Calculated properties

crystal; space group; case; method; remark; result
a-In–Ga–Zn–O with cation ratio In:Ga:Zn = 2:3:1; -; "Ga atom (bonded to 4 O; 2.89 Å from the defect) at interstitial H (charge +1; as a hydroxyl; nearest metals Zn at 2.3 Å, Ga at 2.6 Å, In at 2.6 Å, In at 2.7 Å and Ga at 2.9 Å)"; r2SCAN; "not checked against measurements; a learned potential made the glass; without the cell's charged background, about 0.2 eV higher per unit of positive charge; with the core hole its sign may differ"; "initial-state ΔBE(Ga 1s) vs. the Ga mean in the defect-free film 0.06 eV; Ga 1s binding energy shift in the initial-state approximation, relative to the same atom without the defect 0.13 eV"
a-In–Ga–Zn–O with cation ratio In:Ga:Zn = 2:1:3; -; "O atom (bonded to 2 In and 2 Zn; 3.16 Å from the defect) at interstitial H (charge -1; as a hydroxyl; nearest metals Zn at 2.4 Å, Ga at 2.4 Å, Zn at 2.4 Å, Zn at 2.7 Å and Ga at 3.1 Å)"; HSE06 on r2SCAN geometries; "such values missed their lab check; a learned potential made the glass; it may ionize in a larger cell; metals trap two of the electrons, and in HSE06 such forms are almost never as stable as charge +1"; ¹⁷O quadrupole coupling constant (C_Q) 1.59 MHz
W diffusion along the coincident-site Rh(111)/TaN(0001) heterointerface (Ta-terminated, WC-type TaN); -; 16:13 surface unit cells, twist angle 13.9°, in-plane strain in TaN of 1.5% and 1.5%; r2SCAN; "this method missed its lab check; an idealized interface; metastable, as the host can rebuild around the defect"; "activation energy for diffusion along [-101] (including any defect formation energy) 3.70 eV; activation energy for diffusion along [1-21] (including any defect formation energy) 3.70 eV; minimum activation energy over directions, referenced to bulk diffusion -0.47 eV; effective boundary activation energy with segregation, Qgb + E_seg, minus the bulk activation energy (lowest-Q direction) -0.25 eV"
amorphous In-Ga-Zn oxide (In:Ga:Zn = 1:3:6); -; "Zn atom (bonded to 4 O; 3.18 Å from the defect) at an O vacancy (charge +2; the missing O was bonded to 1 Ga and 3 Zn; nearest metals Zn at 2.3 Å, Zn at 2.5 Å, Zn at 2.6 Å, Ga at 2.8 Å and Zn at 3.2 Å)"; r2SCAN; "such values missed their lab check; a learned potential made the glass; includes a lasting rearrangement of the glass; the sign means little, as η is near 1"; "⁶⁷Zn NQCC (C_Q) 22.8 MHz; EFG tensor asymmetry 0.94"
fragmentation Ta(CH3)(NH2)Cl2(a) → Ta(CH3)Cl2(a) + NH2(a) on (10-11)-oriented ε-TaN with nitrogen termination; -; -; harmonic transition-state theory on optB88-vdW//rev-vdW-DF2; the same calculation in rev-vdW-DF2 missed its lab check on barriers; "log10 of the rate constant of the forward reaction in s⁻¹ at 200 °C 6.0; log10 of the rate constant of the forward reaction in s⁻¹ at 300 °C 7.4; log10 of the rate constant of the forward reaction in s⁻¹ at 400 °C 8.4; log10 of the reverse rate coefficient in s⁻¹ per surface site at 300 °C, for unit coverages of the reacting species 1.3"
periclase (magnesia); -; platinum atom occupying a magnesium lattice site, charge -1, spin 1/2, about D4h symmetry, nucleus: Mg with 6 O at 1.99 to 2.12 Å, 4.23 Å from the atom with the most spin, mean of 4 alike; PBEsol on HSE06 geometries; the isotropic part lacks core polarization; "²⁵Mg Fermi contact term a_iso -5.41 MHz; anisotropic ²⁵Mg hyperfine coupling constant b (A∥ = a + 2b) -0.39 MHz"
CoSi2 (cobalt disilicide); -; (597) slab, CaF₂ structure, non-reconstructed, cut off-axis from (111), complete Si–Co–Si sandwich atop each terrace, step-edge termination with the next-to-lowest PBEsol energy midway between the Si-rich and Co-rich limits, fewest neighbors on Si (5), no excess of either element; RPBE on rescaled PBEsol geometries; not checked against measurements; surface energy 1.6 J/m²
near-interface germanium interstitial in HfO2/SiO2/strained Si0.75Ge0.25(001) (lattice-matched in plane to Si); -; 7.0 Å into the Si0.75Ge0.25 from interface 4, the lower (001) face of Si0.75Ge0.25 against SiO2, bonded to 2 Ge + 4 Si at charge +2, bonded to 3 Si at charge -2; HSE06; "one site in one model; this method missed its lab check"; "Fermi level position above the Si0.75Ge0.25 VBM where the stable charge state changes between 0 and -1 0.89 eV; depth of the (0/-1) level below the Si0.75Ge0.25 conduction band minimum 0.02 eV; ε(0/-1) − E_VBM, a-HfO2 4.37 eV; CTL (0/-1) depth below the a-HfO2 CBM 1.19 eV; ε(0/-1) − E_VBM, a-SiO2 4.94 eV; CTL (0/-1) depth below the a-SiO2 CBM 2.54 eV"
zinc-blende GaAs; F-43m; S on As's site next to Zn on Ga's site, charge 0, C3v symmetry; PBEsol at r2SCAN's lattice; -; ⟨d(S–Ga)⟩ (defect S, 3 neighbors, 64-site cell, 1 k-point) 2.442 angstrom
monoclinic HfO2; P21/c; Sc on Hf's site next to Si on Hf's site, charge -2, spin 1/2, about C1 symmetry, nucleus: O with 3 Hf at 2.06 to 2.15 Å, 2.78 Å from the atom with the most spin; HSE06; -; local p-channel spin population (PAW-sphere projection) 0.011 electrons
cubic AuAl2 (purple gold); Fm-3m; one B atom captured by the Al monovacancy; PBEsol on rescaled r2SCAN geometries; "not checked against measurements; the lowest interstitial has a host atom off its site, which may take a high barrier to reach"; "common logarithm of the vacancy content per matrix atom that puts half of the B in B–vacancy complexes at 100 °C -30.4; common logarithm of the vacancy content per matrix atom that puts half of the B in B–vacancy complexes at 400 °C -16.9; common logarithm of the vacancy content per matrix atom that puts half of the B in B–vacancy complexes at 800 °C -10.7"
α-cristobalite SiO2(101) slab with single (Q3) silanols at a coverage of 4.9 nm⁻²; -; "C atom (in a molecule with no bond to the surface; bonded to 3 H and C; one of 3 alike) of intact adsorbed PEt3, adsorbed at an areal density of 0.61/nm²"; r2SCAN ΔSCF on r2SCAN+rVV10 geometries; not checked against measurements; "core-level C 1s binding-energy shift (relative to C bonded to 3 H and C in gaseous PEt3) -0.17 eV; initial-state part of the C 1s shift (relative to C bonded to 3 H and C in gaseous PEt3) 0.52 eV; final-state (screening) part of the C 1s shift (relative to C bonded to 3 H and C in gaseous PEt3) -0.69 eV"
gas-phase dissociative electron attachment e⁻ + SiMe2Ph → SiMe2⁻ + Ph; -; -; CCSD(T)//ωB97X-D3(BJ); not checked against measurements; 0 K thermochemical limit for the reaction 2.75 eV
a-HfO2/a-SiO2 stack; -; "O atom (bonded to 1 Si at 1.62 Å and 2 Hf at 2.06 to 2.34 Å; 4.0 Å from the defect's centre; 0.9 Å into the amorphous HfO2 from the interface) at an O vacancy with added H (charge +1; 1.2 Å into the amorphous HfO2 from the interface) in a stack"; r2SCAN ΔSCF on HSE06 geometries; "atoms' shifts narrowly missed their lab check; one small model of the interface"; O 1s binding energy shift with respect to the same atom without the defect 0.36 eV
reaction Rh(acac)(CO)2* + O* → Rh(CH3C(O)CHC(CH2)O)(CO)2* + OH* on Rh(211) precovered with 7.9 O per nm²; -; 1.78 nm² cell, acac: acetylacetonate; harmonic transition-state theory on rev-vdW-DF2; "this method missed its lab check on clean surfaces' barriers; the surface itself rearranges; the layer rearranges into a higher form than its reference, and a lower one may exist; the barrier may be too high, as the path starts above the reactants' lowest state; may be too fast, as any rise to the separated fragments isn't counted"; "lg(kf/s⁻¹) at 200 °C, site-normalised, unit coverages -1.0; lg(kf/s⁻¹) at 300 °C, site-normalised, unit coverages 1.2; lg(kf/s⁻¹) at 400 °C, site-normalised, unit coverages 2.8"
CO* → C* + O* on Br-precovered Mo(110) (6.2 Br atoms/nm²); -; A = 1.12 nm²; harmonic transition-state theory on RPBE//rev-vdW-DF2; "the barrier may be too high, as the path starts above the reactants' lowest state; any barrier to entering the layer is left out"; log10 γ (reaction probability per gas-phase collision with the surface, no blocking by the layer, 300 °C) -4.5
monoclinic ZrO2; P21/c; C on O's site next to Y on Zr's site, charge +3, on the O site with 3 Zr at 2.05 to 2.16 Å, atom: Y with 6 O at 2.12 to 2.30 Å, part of the defect; HSE06 ΔSCF on r2SCAN geometries; such values missed their lab check, which had only other elements; Y 3d binding energy minus that of yttrium substituting for zirconium in charge state -1 1.22 eV
hydroxylated alpha-phase Al2O3 (0001) with 15.3 × 10¹⁴ bridging OH groups per cm²; -; "surface O atom (bonded to H and 2 Al, and to Cu of the adsorbate; donating 2 H bonds to O; level with the adsorbate-free surface's top heavy atom) beside the adsorbed product of the step O-H* + [Cu(iPr-amd)]2 → O-Cu2(iPr-amd)* + HiPr-amd (iPr-amd = N,N'-diisopropylacetamidinato), adsorbed at an areal density of 0.73/nm²"; r2SCAN ΔSCF on r2SCAN+rVV10 geometries; "its lab check passed, but had no case like this; the product may have lower forms"; "EB(O 1s) (adsorbate-free surface E_vac = 0, calibrated to one experimental line) 536.03 eV; ΔEB(O 1s) relative to the substrate line 1.79 eV; initial-state O 1s chemical shift referenced to the substrate signal 1.46 eV; final-state relaxation term in BE(O 1s) − BE(substrate O 1s) 0.33 eV"
AlN, layered hexagonal, buckling suppressed by constraint, cation-site dopants Ca (16.7%) and Ti (16.7%); -; lattice-matched in plane to wurtzite (0001), biaxially strained by +3%, one SQS supercell (Al32Ca8Ti8N48); LDA; the same calculation in HSE06 missed its lab check; theoretical energy band gap (counting any defect levels) 0.4 eV
6-layer stack of BN in Ab Bc Ab Bc Ca Bc stacking; -; bottom-up stacking notation, uppercase anions; rev-vdW-DF2 with spin-orbit coupling; not checked against measurements; "atom-averaged electrostatic potential of layer 2 minus that of layer 1 (counting from the bottom) 157.0 mV; atom-averaged electrostatic potential of layer 3 minus that of layer 2 (counting from the bottom) -128.8 mV; atom-averaged electrostatic potential of layer 4 minus that of layer 3 (counting from the bottom) 136.7 mV; atom-averaged electrostatic potential of layer 5 minus that of layer 4 (counting from the bottom) 133.9 mV; atom-averaged electrostatic potential of layer 6 minus that of layer 5 (counting from the bottom) -157.1 mV"
gas-phase dissociation AsMe2(NEtMe) → AsMe(NEtMe) + CH3; -; -; ωB97M-V//ωB97X-D3(BJ); not checked against measurements; BDE at 0 K 2.61 eV
diamond(100)-(2×1), with one H on each dimer atom, after replacing 1.0 H per nm² by Cl; -; cell area 1.01 nm²; rev-vdW-DF2//r2SCAN+rVV10; r2SCAN+rVV10 missed its lab check on level shifts; ΔV_vac relative to the unmodified surface, referenced to the bulk-like potential in the slab interior 0.39 eV
antiparallel-oriented AlS-on-HfS2 heterobilayer (GaSe-type AlS), AbC-AccA; -; stacking listed bottom to top, anions in uppercase, layers strained to a common in-plane lattice constant; r2SCAN+rVV10; not checked against measurements; "d_int (distance between the layers' facing atomic planes) 3.136 angstrom; potential step (top vacuum minus bottom vacuum) 45.9 mV; interlayer shear frequency ωS in the rigid-layer model 18.3 cm-1; layer-breathing mode (LBM) frequency for rigid layers 37.0 cm-1; transferred electron density Δn (bottom layer → top layer) -1.38 ×10¹² cm⁻²"
amorphous In-Ga-Zn oxide (In:Ga:Zn = 1:4:1); -; "O atom (of a hydroxyl; neighbours Ga at 1.93 Å (which has 5 O), In at 2.30 Å (6 O); H at 0.967 Å; 0.97 Å from the defect) at interstitial H (charge +1; as a hydroxyl; nearest metals Ga at 2.4 Å, In at 2.8 Å, Ga at 2.8 Å, Ga at 3.0 Å and In at 3.1 Å)"; HSE06 on r2SCAN geometries; "such values missed their lab check; a learned potential made the glass; the sign means little, as η is near 1"; "¹⁷O quadrupole coupling constant (C_Q) 7.61 MHz; EFG tensor asymmetry 0.77"
V_P near the interface of Al2O3 with the In-terminated (001) face of InP; -; 2.0 Å into the InP from interface 1, the upper cation-terminated (001) face of InP against Al2O3, at a site bonded to 4 In, Fermi level at the VBM of InP, against black P; HSE06; "one site in one model; includes a wider rearrangement of the stack; not checked against measurements"; formation energy for a defect charge of +1 0.73 eV
monoclinic gallia; -; vanadium atom occupying a gallium lattice site, octahedrally coordinated Ga site, q = +2, defect density 1e20 cm⁻³, without phonon-carrier scattering, orientation-averaged; r2SCAN + T-matrix and Boltzmann transport; "this method missed its lab check on dopants that give free carriers; the defect's scattering is probably a little low; the change in the bonds probably reaches beyond the atoms calculated"; lattice thermal conductivity κL at 300 K including only the force-constant perturbation of the defect 15.0 W/m·K
Hf(NEtMe)4 adsorbed on fluorinated rutile SnO2(110), with 4.7 terminal F and 4.7 bridging F per nm²; -; coverage 0.58 per nm², reacted: its Hf on 2 F, rearranged, and in the adsorbate 1 N-N bond formed; r2SCAN+rVV10; "not checked against measurements; electrons probably enter the slab's conduction band, so it's sensitive to the cell and method; depends on the slab's thickness; other products may be lower"; reactive adsorption energy from the gas (negative if exothermic) -3.42 eV
amorphous Si2N2O functionalized with 1.7 NH2, 3.4 OH and 3.4 NH nm⁻², plus 6.8 adsorbed HCl nm⁻²; -; removal of one surface atom as SiCl4(g), cell area 1.18 nm²; HSE06//r2SCAN+rVV10; "not checked against measurements; a rebuilt layer, which a real surface needn't reach; an upper bound; one patch of a glass that a learned potential made; the starting surface has a lower form"; ΔE_removal at the most favorable site found, with any ligands drawn from the surface 4.14 eV
reaction CH3CH* + O* → CH3C* + OH* on the Ir(100) surface; -; -; harmonic transition-state theory on rev-vdW-DF2; this method missed its lab check on barriers; log10 of the reverse rate coefficient in s⁻¹ per surface site at 300 °C, for unit coverages of the reacting species 2.7
tetragonal NbAs (niobium arsenide); I41md; freestanding 0.68-nm-thick (112)-oriented thin film, 6 atomic planes, asymmetric terminations, Nb-terminated upper surface with an ordered array of 3.2 F adatoms per nm², 300 K, current parallel to [11-1]; PBEsol on rescaled r2SCAN geometries; "not checked against measurements; functionals differ widely on its moments"; "ballistic Landauer conductance per width 2.73 G₀/nm; area-normalized ballistic conductance 0.315 ×10¹⁵ S/m²; Sharvin conductance per unit area relative to the bulk value 9.66; conductivity relative to bulk at the same constant relaxation time 4.88; majority-spin ballistic conductance fraction G_maj/(G_maj + G_min) 51 %; fraction of the adsorbate-free film's ballistic conductance along the same lattice direction 0.750"
H-terminated Ge(111) with one H per top-layer Ge atom; -; etch step (*Ge)3GeCl + HF(g) → (*Ge)2GeClF + *GeH (HF breaking the Ge-Ge back bond), cell area 1.25 nm²; transition-state theory on rev-vdW-DF2//r2SCAN+rVV10; r2SCAN+rVV10 missed its lab check on barriers; "log10 of the rate in s⁻¹ at which a free site reacts over the barrier with the gas at 1 Torr, 25 °C -26.4; log10 of the rate in s⁻¹ at which a free site reacts over the barrier with the gas at 1 Torr, 250 °C -13.9; log10 of the rate in s⁻¹ at which a free site reacts over the barrier with the gas at 1 Torr, 600 °C -7.1; log10(k/s⁻¹) from the adsorbed state at 25 °C -21.3; log10(k/s⁻¹) from the adsorbed state at 250 °C -7.1"
the reaction AlClI* → AlCl* + I* on Al/Cu-terminated η2-CuAl(001) (axes b < c < a); -; -; harmonic transition-state theory on optB88-vdW//rev-vdW-DF2; the same calculation in rev-vdW-DF2 missed its lab check on barriers; "log10 of the rate constant of the forward reaction in s⁻¹ at 200 °C 9.9; log10 of the rate constant of the forward reaction in s⁻¹ at 300 °C 10.4; log10 of the rate constant of the forward reaction in s⁻¹ at 400 °C 10.7; log10 of the reverse rate coefficient in s⁻¹ per surface site at 300 °C, for unit coverages of the reacting species 8.9"